DFT results

r2SCAN+rVV10 gives the band of the O-H stretch of weakly hydrogen-bonded OH bonded to Si (the lower in wavenumber of 2 such; one mode per cell) at the reacting site before the step O-H* + SiH3(NiPr2) → O-SiH3* + HNiPr2 on α-cristobalite SiO₂(101) surface with 4.9 single silanol groups per nm² (slab model with a cell area of 1.6 nm²) a mean internuclear distance r of the bonds taking part in the stretch of 0.968 angstrom, a Cartesian interatomic force constant along the bond of 47.1 eV/Å² and a hydrogen-to-oxygen distance in the hydrogen bond of 2.30 angstrom.